When an O atom (bonded to 5 Zn; 3.06 Å from the defect) at interstitial H (charge -1; as a hydroxyl; nearest metals Zn at 2.5 Å, Ga at 2.7 Å, Zn at 2.7 Å, In at 2.8 Å and Zn at 2.8 Å) in InGaZnO4 in the amorphous phase is calculated with r2SCAN meta-GGA (remark: not checked against measurements; a learned potential made the glass; metals trap two of the electrons, and in HSE06 such forms are almost never as stable as charge +1; includes a lasting rearrangement of the glass; without the cell's charged background, about 0.2 eV higher per unit of positive charge; with the core hole its sign may differ), the O 1s binding energy shift without final-state effects, relative to the O average in the defect-free film is 0.39 eV and the ΔEB(O 1s, initial state) with respect to the same site in the defect-free cell is 0.13 eV.